Computed values

Ti3NbAl2C2 (No. 156) by r2SCAN => shear modulus 125 GPa, Young's modulus 297 GPa
PbSb2O6-type SrSb2O6 (P-31m) by r2SCANh => net magnetic moment 0.00 μB per atom